DFT results

Calculations on the v(Zr)⁰ defect in tetragonal ordered Hf₀.₇₅Zr₀.₂₅O₂ (space group I4̄2m, No. 121) (zirconium-rich environment) with r²SCAN (remark: Another defect let the crystal relax to a form that is 22 meV per atom lower, so the crystal is unstable at 0 K, and these numbers are for the undistorted form) yield a defect formation energy of 14.59 eV. With r²SCAN, we obtain for Ca2La2Ir (space group P4/mmm) an Ir quadrupolar coupling constant C_Q (absolute value) of 723 MHz and a highest pure quadrupole resonance frequency of iridium of 361 MHz. Calculations on triclinic C₂₀H₂₀MnN₆O₁₀ (space group P1̄, No. 2) with r2SCAN+rVV10 shifted to the HSE06 gap yield a direct absorption onset at α = 10 μm⁻¹ of 4.60 eV and a direct absorption coefficient at 589 nm of 3.2 per μm. With r²SCAN, we obtain for Ir-193 Mossbauer data on monoclinic CdCuIrH₆ (space group C2, No. 5) a nuclear quadrupole splitting of Ir of 2.59 mm/s, an EFG tensor eigenvalue V_zz for Ir of 16.7 ×10²¹ V/m² and an asymmetry parameter of the electric field gradient at Ir of 0.14. Calculations on tetragonal Hg₂CeF₈ (space group I4̄2m, No. 121) with r²SCAN yield an EFG tensor eigenvalue V_zz for Hg of 14.1 ×10²¹ V/m², an asymmetry parameter of the electric field gradient at Hg of 0.07, a Hg quadrupolar coupling constant C_Q (absolute value) of 132 MHz and a highest pure quadrupole resonance frequency of mercury of 65.8 MHz. With r²SCAN, we obtain for scheelite-type TcNaO₄ (T = 300 K) a heat-capacity-weighted anharmonic linewidth (% of frequency) of 5.6. Calculations on hexagonal AgSrGe (space group P6̄m2, No. 187) with r²SCAN yield a visible transmittance T_vis at a film thickness of 10 nm of 43 %. Calculations on Cu2HgGeTe3S (space group Cm) with r2SCAN+rVV10 yield a u_rms(Cu) along a at 298 K of 0.133 Å, an rms vibrational amplitude of Cu in the b direction at 298 K of 0.132 Å, a root-mean-square displacement of copper along the c axis at 298 K of 0.137 Å, a u_rms(Hg) along a at 298 K of 0.167 Å, an rms vibrational amplitude of Hg in the b direction at 298 K of 0.141 Å and a root-mean-square displacement of mercury along the c axis at 298 K of 0.148 Å.